formula & system & method & remark & result \\
\hline
porous carbon-doped oxide (SiCOH) with a methyl-to-silicon ratio of 2:3 (Si$_{27}$C$_{18}$O$_{45}$H$_{54}$ supercell) & reaction Si-O + NH3 → Si-NH2 + H-O of one molecule with one Si-O bond, one typical bond, r = 1.62 Å, θ(Si–O–Si) = 141°, nearest neighbors of attacked Si: 3 O and 1 C, of leaving O: 2 Si & transition-state theory on r²SCAN+rVV10 & not checked against measurements; the glass is a bond-switching model; no tunnelling or back reaction & log10 of the frequency factor in s⁻¹ at 900 °C, zero-point term included 10.9 \\
organosilicate glass (SiCOH) with CH3/Si = 1/3 (Si$_{30}$C$_{10}$O$_{55}$H$_{30}$ model) & reaction Si-CH3 + HF → Si-F + CH4 of one molecule with one Si-CH3 bond, attack on Si bonded to 3 O and 1 C, cleaving one typical 1.84 Å bond to C that carries 3 H and 1 Si, at 111°, 111° and 111° to that bond & transition-state theory on r²SCAN+rVV10 & not checked against measurements; the glass is a bond-switching model; no tunnelling or back reaction & log10 of the frequency factor in s⁻¹ at 25 °C, zero-point term included 13.2; common logarithm of the rate constant in s⁻¹ at T = 400 °C, given a molecule neighboring the bond -2.1; log₁₀ of the pseudo-first-order rate constant per bond in s⁻¹, in equilibrium with gas at 1 bar and 400 °C -4.6; log10 of the frequency factor in s⁻¹ at 400 °C, zero-point term included 12.3; common logarithm of the rate constant in s⁻¹ at T = 900 °C, given a molecule neighboring the bond 3.7; log₁₀ of the pseudo-first-order rate constant per bond in s⁻¹, in equilibrium with gas at 1 bar and 900 °C -0.2 \\
amorphous Si2N2O & reaction Si-O + HBr → Si-Br + H-O of one molecule with one Si-O bond, at one 1.62 Å bond picked for a low transition state, with the attacked Si bonded to 2 O and 2 N, and the leaving O to 2 Si at an angle of 120° to the bond & transition-state theory on r²SCAN+rVV10 & not checked against measurements; a learned potential made the glass; rough, as the saddle's unstable mode wasn't resolved; the attacked bond doesn't fully break; a higher saddle may lie on the way; no tunnelling or back reaction & log10 of the frequency factor in s⁻¹ at 900 °C, zero-point term included 12.2 \\
amorphous Si$_{28}$B$_{24}$N$_{54}$C$_{8}$H$_{10}$ cell representing SiBCN with 8 at.% H & reaction Si-C + NH3 → Si-NH2 + H-C of one molecule with one Si-C bond, attack on Si bonded to 3 N and 1 C, cleaving one typical 1.82 Å bond to C that carries 2 B and 2 Si, at 104°, 111° and 119° to that bond & transition-state theory on r²SCAN+rVV10 & not checked against measurements; the glass is a bond-switching model; other bonds change too; no tunnelling or back reaction & log10 of the frequency factor in s⁻¹ at 25 °C, zero-point term included 15.9; log10 of the frequency factor in s⁻¹ at 400 °C, zero-point term included 14.5; log10 of the frequency factor in s⁻¹ at 900 °C, zero-point term included 14.1 \\
SiO$_{2}$ in non-crystalline form & reaction Si-O + HF → Si-F + H-O of one molecule with one Si-O bond, one bond chosen as representative, 1.62 Å long, coordination 4 O at the attacked Si and 2 Si at the leaving O, angle at that O 128° & transition-state theory on r²SCAN+rVV10 & not checked against measurements; a learned potential made the glass; no tunnelling or back reaction & log10 of the frequency factor in s⁻¹ at 25 °C, zero-point term included 13.2; common logarithm of the rate constant in s⁻¹ at T = 400 °C, given a molecule neighboring the bond 3.0; log₁₀ of the pseudo-first-order rate constant per bond in s⁻¹, in equilibrium with gas at 1 bar and 400 °C -0.9; log10 of the frequency factor in s⁻¹ at 400 °C, zero-point term included 12.4; common logarithm of the rate constant in s⁻¹ at T = 900 °C, given a molecule neighboring the bond 6.8; log₁₀ of the pseudo-first-order rate constant per bond in s⁻¹, in equilibrium with gas at 1 bar and 900 °C 1.9 \\
organosilicate glass (SiCOH) with CH2 as a quarter of its bridges (modelled as Si32C16O48H32) & reaction Si-C + H2O → Si-OH + H-C of one molecule with one Si-C bond, at one 1.87 Å bond picked for a low product, with the attacked Si bonded to 2 O and 2 C, and the leaving C to 2 H and 2 Si at angles of 107°, 111° and 116° to the bond & transition-state theory on r²SCAN+rVV10 & not checked against measurements; the glass is a bond-switching model; no tunnelling or back reaction & log10 of the frequency factor in s⁻¹ at 25 °C, zero-point term included 13.5; common logarithm of the rate constant in s⁻¹ at T = 400 °C, given a molecule neighboring the bond -4.4; log₁₀ of the pseudo-first-order rate constant per bond in s⁻¹, in equilibrium with gas at 1 bar and 400 °C -7.3; log10 of the frequency factor in s⁻¹ at 400 °C, zero-point term included 12.2; common logarithm of the rate constant in s⁻¹ at T = 900 °C, given a molecule neighboring the bond 2.3; log₁₀ of the pseudo-first-order rate constant per bond in s⁻¹, in equilibrium with gas at 1 bar and 900 °C -1.8 \\
Hf$_{2}$Si$_{2}$O$_{5}$N$_{2}$ in non-crystalline form & reaction Si-O + H2O → Si-OH + H-O of one molecule with one Si-O bond, one site selected for a low TS, d(Si–O) = 1.64 Å, neighbors: 3 O + 1 N (attacked Si), 1 Si + 2 Hf (leaving O), angles to the bond at O = 90°, 138° & transition-state theory on r²SCAN+rVV10 & not checked against measurements; a learned potential made the glass; other bonds change too; includes the molecule's move from another atom, where it may react more easily; the attacked bond doesn't fully break; no tunnelling or back reaction & log10 of the frequency factor in s⁻¹ at 25 °C, zero-point term included 14.5; log10 of the frequency factor in s⁻¹ at 400 °C, zero-point term included 13.8; log10 of the frequency factor in s⁻¹ at 900 °C, zero-point term included 13.6 \\
amorphous GeO2 & reaction Ge-O + H2 → Ge-H + H-O of one molecule with one Ge-O bond, at one 1.76 Å bond picked as typical, with the attacked Ge bonded to 4 O, and the leaving O to 2 Ge at an angle of 126° to the bond & transition-state theory on r²SCAN+rVV10 & not checked against measurements; a learned potential made the glass; reducing the cations instead may be far more favourable; no tunnelling or back reaction & log10 of the frequency factor in s⁻¹ at 900 °C, zero-point term included 10.3 \\